First-principles data

| crystal | symmetry | system | method | remark | result |
|---|---|---|---|---|---|
| intermetallic ScPd₂ | Fddd | - | r2SCAN | - | formation energy per atom -0.87 eV atom⁻¹ |
| MgZn2Be3As3H3 | R3 | - | r2SCAN | - | V/N 13.3 A^3/atom |
| lithium thorium bromide Li₂ThBr₆ | P3̄1m | - | HSE06+D3(BJ) | - | lowest zone-centre optic mode frequency (negative when imaginary) 41.17 1/cm |
| intermetallic Ta₃Ir₅ | Amm2 | - | r2SCAN | - | V/N 15.4 A^3/atom |
| Pb5 Se4 Te1 | Immm | - | rev-vdW-DF2 | doubtful | electron effective mass 0.12 mₑ |
| intermetallic Mn₂Fe₂Ni | I4mm | uniaxial strain ∥ [001]: +1% | SevenNet-0 (machine-learned potential) | - | V/N 11.0 A^3/atom |
| Ag1 Ga4 In1 S4 Se4 | P4̄2m | [110], [001] shear strain component = +2.25% | r2SCAN | - | total energy per atom referenced to zero strain 0.702 meV atom⁻¹; shear stress σs 0.413 GPa |
| Ca2RuZn3 | R-3m | - | HSE06 | - | calculated band-gap energy 0.00 eV |
| intermetallic Ca₂PdRh | Fm3̄m | - | HSE06 | - | lowest zone-centre optic mode frequency (negative when imaginary) 88.64 1/cm |
| technetium nickel palladium selenide TcNiPdSe₆ | P312 | - | r2SCAN | doubtful: a missing or small moment may come from starting with too little spin, or none | average DOS within approximately ±0.2 eV of the Fermi level 0.853 states/eV per atom; largest local spin magnetic moment μ_spin 0.000 Bohr magnetons |
| lutetium titanium indium carbide LuTi₂InC | P4/mmm | - | SOGGA | without LO-TO splitting | top zone-centre optical mode 619 1/cm |
| NaCuGaBO4 | I-4 | - | PBEsol | without LO-TO splitting | top zone-centre optical mode 875 1/cm |
| Zn2GeSiN4 | I-4 | - | PBEsol | - | c33 278.7 GPa; c44 155.0 GPa; polycrystalline Poisson's ratio ν (Hill average) 0.269; isotropic aggregate VP 7.839 km s⁻¹; polycrystalline transverse sound velocity 4.410 km s⁻¹; elastic Debye temperature θD 662.2 K |
| Al7 As1 In1 N5 P2 | Pm | uniaxial strain ∥ [010]: +1% | r2SCAN+D3(BJ)+SOC | - | V/N 14.4 A^3/atom |
| strontium platinum hydride Sr₂PtH₄ | I4/mmm | ε_biax = -2% in the (001) plane | vdW-DF3-opt1 | - | calculated band-gap energy 1.04 eV |
| rubidium gold fluoride Rb₂AuF | Cmcm | - | WC | - | lowest zone-centre optic mode frequency (negative when imaginary) -62.32 1/cm |